Simulation summary

| formula | system | functional | remark | result |
|---|---|---|---|---|
| hydrolytic cleavage of the indium–antimony bond of the InSb model compound In(OH)2(H2O)-SbH2 by H3O⁺ in aqueous acid | microsolvated by 3 additional H2O, c(etchant) = 1 mol/L, bond hydrolysis | LC-ωPBE-D3(BJ)/SMD//B3LYP-D4 | this method missed its lab check; the metal has fewer neighbors than in many solids, so may react far more easily than its film; the metal may hold too few waters; ωB97M-V's barriers on metals are below measured ones | Gibbs energy barrier at 25 °C (largest rise from the reactants or any minimum reached first) 104.7 kJ/mol; log10 of the Eyring rate per bond in s⁻¹ (25 °C, 1 mol/L of etchant) -5.5 |
| gas-phase electron-impact dissociative ionization e + AsO(OH)2 → AsO(OH)⁺ + OH + 2e | - | ωB97M-V//ωB97X-D3(BJ) | not checked against measurements | thermochemical threshold energy at 0 K 11.98 eV |